Calculated properties

The (10-10) face of C1 Cr2 in P-3m1 (film thickness 12.1 Å) was studied in PBE (remark: doubtful), where its density of electronic states g(E) within roughly 0.2 eV on either side of the Fermi level equals 0.933 states/eV per atom.